Computed values

La2ScAg3 (space group P4/mmm) by HSE06 → E_form -0.3 eV per atom